{"formula": "ScNi4Si2", "sg": "No. 136", "xc": "r2SCAN", "modulus of elasticity in shear [GPa]": 71.3, "Young's modulus [GPa]": 189, "Poisson's ratio ν": 0.32, "mass density [g/cm³]": 6.38, "B [GPa]": 178, "universal anisotropy factor AU": 1.0}